First-principles data

the reaction CHNH* → CNH* + H* on Ru(0001)
functional: r²SCAN+rVV10//rev-vdW-DF2
remark: the same calculation in rev-vdW-DF2 missed its lab check
activation barrier from the adsorbed reactant: 0.71 eV

wurtzite GaN co-doped with Mg (4.17% of cation sites) and Hf (4.17% of cation sites), 0 GPa, one Ga44Mg2Hf2N48 quasirandom supercell, spatially uniform +P to −P switching through P6_3/mmc
functional: DFT-PBEsol
remark: not checked against measurements
switching barrier: 396.4 meV per formula unit
energy of the reversed state relative to the start, with the dopants left in place: 0.9 meV per formula unit
spontaneous polarization (half the charge switched along c): 130.8 μC/cm²

Ba-doped, O-deficient tetragonal HfO2 (P42/nmc) with Ba on 3.12% of cation sites and compensating vacancies on 1.56% of O sites, in-plane cell vectors of the polar phase's (001) plane scaled by +2% biaxial strain, own orientation of lowest energy, one special quasi-random Hf31BaO63 cell
functional: r²SCAN+rVV10
remark: the tetragonal cell is distorted, and is tetragonal only on average
mean Bader charge of Ba: 1.55 e
mean Bader charge of Hf: 2.73 e
mean Bader charge of O: -1.37 e

a-HfO2 with a surface OH coverage of 6.7 per nm², reaction [C2H5S]* + HfCl4 → Cl* + [C2H5S]HfCl3 at a full inhibitor layer of ethanethiol (bound by EtSH + OH* → C2H5S* + H2O; 3.3 per nm²), less one molecule per cell,, 10 Pa gas pressure, 1.19 nm² cell
functional: transition-state theory on r²SCAN+rVV10
remark: not checked against measurements; from a constrained structure, not a true saddle; in the adsorbed product the ligand only bridges to the surface; one patch of a glass that a learned potential made; the true top may be higher; with estimated vibrations
log10 of the reverse rate constant in s⁻¹ (250 °C): 7.5

gas-phase reaction GeH3Et → GeH2Et + H
functional: a collision-limit estimate on r²SCAN-D4//PBE0-D3(BJ)
remark: not checked against measurements
log10 of an upper bound on the high-pressure rate constant in s⁻¹ (200 °C): -21.1
log10 of an upper bound on the high-pressure rate constant in s⁻¹ (300 °C): -14.4
log10 of an upper bound on the high-pressure rate constant in s⁻¹ (400 °C): -9.8

HfF4 in amorphous form, reaction Hf* + 4 F* → Hf vacancy + HfF4(g) at a top Hf atom (originally bonded to 6 F), 1.39 nm² surface cell
functional: rev-vdW-DF2//r²SCAN+rVV10
remark: not checked against measurements; one site of one small amorphous model
desorption energy of the etch product: 2.23 eV

AlH(CH3)I(ads) → AlHI(ads) + CH3(ads) on Al-terminated theta-CuAl2(001)
functional: optB88-vdW//rev-vdW-DF2
remark: this method puts whole depositions too far uphill
reaction energy (each species adsorbed separately): 0.26 eV

nickel monosilicide (NiSi) (Pnma), tin atom occupying a nickel lattice site (SnNi)
functional: r²SCAN + defect scattering theory
remark: not checked against measurements; may not be converged with the cell's size
residual resistivity in the dilute limit (averaged over directions): 15.0 μΩ cm per at.%
residual resistivity in the dilute limit (along a): 10.3 μΩ cm per at.%
residual resistivity in the dilute limit (along b): 16.7 μΩ cm per at.%
residual resistivity in the dilute limit (along c): 18.0 μΩ cm per at.%